With r²SCAN with spin–orbit coupling, we obtain for rhombohedral K3Na3MgBr8 in R-3m, #166 a spin splitting of the valence band of 0.00 meV, a spin-splitting parameter α of the valence band of 0.00 eV Å, a spin splitting of the conduction band of 0.00 meV and a k-linear conduction-band spin-splitting coefficient of 0.00 eV Å.
Calculations on Rb2Al2As2O7 in P-3m1 with r²SCAN with spin–orbit coupling yield a spin splitting of the valence band of 0.00 meV, a spin-splitting parameter α of the valence band of 0.00 eV Å, a spin splitting of the conduction band of 0.00 meV and a k-linear conduction-band spin-splitting coefficient of 0.00 eV Å.
With r²SCAN with spin–orbit coupling, we obtain for triclinic Na2Se2O7 in P-1, #2 a spin splitting of the valence band of 0.00 meV, a spin-splitting parameter α of the valence band of 0.00 eV Å, a spin splitting of the conduction band of 0.00 meV and a k-linear conduction-band spin-splitting coefficient of 0.00 eV Å.
With r²SCAN with spin–orbit coupling, we obtain for BiCdO2Cl in P21/m a spin splitting of the valence band of 0.00 meV, a spin-splitting parameter α of the valence band of 0.00 eV Å, a spin splitting of the conduction band of 0.00 meV and a k-linear conduction-band spin-splitting coefficient of 0.00 eV Å.
With r²SCAN with spin–orbit coupling, we obtain for tetragonal BaHfN2 in I-42d, #122 a spin splitting of the valence band of 0.00 meV and a spin splitting of the conduction band of 24 meV.
With r²SCAN with spin–orbit coupling, we obtain for CsK2Au3 in P4/mmm a spin splitting of the valence band of 0.00 meV, a spin-splitting parameter α of the valence band of 0.00 eV Å, a spin splitting of the conduction band of 0.00 meV and a k-linear conduction-band spin-splitting coefficient of 0.00 eV Å.
Calculations on monoclinic La4N2S3 in C2/c, #15 with r²SCAN with spin–orbit coupling yield a spin splitting of the valence band of 0.00 meV, a spin-splitting parameter α of the valence band of 0.00 eV Å, a spin splitting of the conduction band of 0.00 meV and a k-linear conduction-band spin-splitting coefficient of 0.00 eV Å.
With r²SCAN with spin–orbit coupling, we obtain for monoclinic Fr2Se2O5 in Cm, #8 a spin splitting of the valence band of 13 meV, a spin-splitting parameter α of the valence band of 0.11 eV Å, a spin splitting of the conduction band of 8 meV and a k-linear conduction-band spin-splitting coefficient of 0.05 eV Å.
Calculations on CH3NH3F in R3m with r²SCAN with spin–orbit coupling yield a spin splitting of the valence band of 17 meV, a spin-splitting parameter α of the valence band of 0.08 eV Å and a spin splitting of the conduction band of 0.00 meV.
Calculations on orthorhombic KBeP3O9 in P212121, #19 with r²SCAN with spin–orbit coupling yield a spin splitting of the valence band of 0.00 meV and a spin splitting of the conduction band of 0.00 meV.
With r²SCAN with spin–orbit coupling, we obtain for orthorhombic CsZnScTe3 in Cmcm, #63 a spin splitting of the valence band of 0.00 meV, a spin-splitting parameter α of the valence band of 0.00 eV Å, a spin splitting of the conduction band of 0.00 meV and a k-linear conduction-band spin-splitting coefficient of 0.00 eV Å.
With r²SCAN with spin–orbit coupling, we obtain for low-temperature lawsonite CaAl2Si2O7(OH)2·H2O in Pna21, #33 a spin splitting of the valence band of 0.00 meV and a spin splitting of the conduction band of 0.00 meV.
Calculations on monoclinic K2CaP2O6 in C2/m, #12 with r²SCAN with spin–orbit coupling yield a spin splitting of the valence band of 0.00 meV, a spin-splitting parameter α of the valence band of 0.00 eV Å, a spin splitting of the conduction band of 0.00 meV and a k-linear conduction-band spin-splitting coefficient of 0.00 eV Å.
With r²SCAN with spin–orbit coupling, we obtain for triclinic C25H25BrO5 in P1, #1 a spin splitting of the valence band of 3 meV and a spin splitting of the conduction band of 0.00 meV.
Calculations on triclinic VSbO2F6 in P-1, #2 with r²SCAN with spin–orbit coupling yield a spin splitting of the valence band of 0.00 meV, a spin-splitting parameter α of the valence band of 0.00 eV Å, a spin splitting of the conduction band of 0.00 meV and a k-linear conduction-band spin-splitting coefficient of 0.00 eV Å.
Calculations on monoclinic CsAs3O8 in C2/c, #15 with r²SCAN with spin–orbit coupling yield a spin splitting of the valence band of 0.00 meV, a spin-splitting parameter α of the valence band of 0.00 eV Å, a spin splitting of the conduction band of 0.00 meV and a k-linear conduction-band spin-splitting coefficient of 0.00 eV Å.
With r²SCAN with spin–orbit coupling, we obtain for rhombohedral CoSc7Cl12 in R-3, #148 a spin splitting of the valence band of 0.00 meV, a spin-splitting parameter α of the valence band of 0.00 eV Å, a spin splitting of the conduction band of 0.00 meV and a k-linear conduction-band spin-splitting coefficient of 0.00 eV Å.
Calculations on orthorhombic FrLiCu2Cl4 in I222, #23 with r²SCAN with spin–orbit coupling yield a spin splitting of the valence band of 1 meV and a spin splitting of the conduction band of 0.00 meV.
With r²SCAN with spin–orbit coupling, we obtain for ZrTi2O6 in P1 a spin splitting of the valence band of 0.00 meV and a spin splitting of the conduction band of 3 meV.
Calculations on monoclinic Na3La2YSe6 in C2/m, #12 with r²SCAN with spin–orbit coupling yield a spin splitting of the valence band of 0.00 meV, a spin-splitting parameter α of the valence band of 0.00 eV Å, a spin splitting of the conduction band of 0.00 meV and a k-linear conduction-band spin-splitting coefficient of 0.00 eV Å.
With r²SCAN with spin–orbit coupling, we obtain for CsZrBS4 in P21/m a spin splitting of the valence band of 0.00 meV, a spin-splitting parameter α of the valence band of 0.00 eV Å, a spin splitting of the conduction band of 0.00 meV and a k-linear conduction-band spin-splitting coefficient of 0.00 eV Å.
Calculations on Li5PaO5 in C2/m with r²SCAN with spin–orbit coupling yield a spin splitting of the valence band of 0.00 meV, a spin-splitting parameter α of the valence band of 0.00 eV Å, a spin splitting of the conduction band of 0.00 meV and a k-linear conduction-band spin-splitting coefficient of 0.00 eV Å.
With r²SCAN with spin–orbit coupling, we obtain for rhombohedral Li2TeI6 in R-3, #148 a spin splitting of the valence band of 0.00 meV, a spin-splitting parameter α of the valence band of 0.00 eV Å, a spin splitting of the conduction band of 0.00 meV and a k-linear conduction-band spin-splitting coefficient of 0.00 eV Å.
With r²SCAN with spin–orbit coupling, we obtain for monoclinic C20H18 in C2, #5 a spin splitting of the valence band of 0.00 meV and a spin splitting of the conduction band of 0.00 meV.
Calculations on BiAuOS in P21 with r²SCAN with spin–orbit coupling yield a spin splitting of the valence band of 34 meV, a spin-splitting parameter α of the valence band of 0.51 eV Å, a spin splitting of the conduction band of 85 meV and a k-linear conduction-band spin-splitting coefficient of 0.56 eV Å.
Calculations on tetragonal MgAu2F8 in I-4, #82 with r²SCAN with spin–orbit coupling yield a spin splitting of the valence band of 18 meV, a spin-splitting parameter α of the valence band of 0.12 eV Å and a spin splitting of the conduction band of 0.00 meV.
Calculations on tetragonal Ag2SnF6 in P42/mnm, #136 with r²SCAN with spin–orbit coupling yield a spin splitting of the valence band of 0.00 meV, a spin-splitting parameter α of the valence band of 0.00 eV Å, a spin splitting of the conduction band of 0.00 meV and a k-linear conduction-band spin-splitting coefficient of 0.00 eV Å.
With r²SCAN with spin–orbit coupling, we obtain for orthorhombic Na5CaH7 in Cmcm, #63 a spin splitting of the valence band of 0.00 meV, a spin-splitting parameter α of the valence band of 0.00 eV Å, a spin splitting of the conduction band of 0.00 meV and a k-linear conduction-band spin-splitting coefficient of 0.00 eV Å.
With r²SCAN with spin–orbit coupling, we obtain for orthorhombic CaScGaS4 in Imma, #74 a spin splitting of the valence band of 0.00 meV, a spin-splitting parameter α of the valence band of 0.00 eV Å, a spin splitting of the conduction band of 0.00 meV and a k-linear conduction-band spin-splitting coefficient of 0.00 eV Å.
With r²SCAN with spin–orbit coupling, we obtain for trigonal Ba3Mg2Cu2Sb4 in P-3m1, #164 a spin splitting of the valence band of 0.00 meV, a spin-splitting parameter α of the valence band of 0.00 eV Å, a spin splitting of the conduction band of 0.00 meV and a k-linear conduction-band spin-splitting coefficient of 0.00 eV Å.
With r²SCAN with spin–orbit coupling, we obtain for cubic Ag6MgBr8 in Fm-3m, #225 a spin splitting of the valence band of 0.00 meV, a spin-splitting parameter α of the valence band of 0.00 eV Å, a spin splitting of the conduction band of 0.00 meV and a k-linear conduction-band spin-splitting coefficient of 0.00 eV Å.
Calculations on monoclinic C15H19NO3 in P21, #4 with r²SCAN with spin–orbit coupling yield a spin splitting of the valence band of 0.00 meV and a spin splitting of the conduction band of 0.00 meV.